Computed values

We ran HLE17 on a H(O) center (site 3 of 4) in monoclinic Al2 Ca1 O4 (P2₁/m) (6.25% H doping) and found that its net spin magnetic moment per cell is 1 μ_B and its maximum atom-resolved spin moment is 0.117 μ_B.
When a V(Mn)× center (site 1 of 4) in trigonal Mn8 Nb1 Ru3 (P3m1) (36-atom supercell) is calculated with r2SCAN+rVV10, the density of electronic states g(E) within roughly 0.4 eV on either side of the Fermi level is 1.097 states/eV per atom.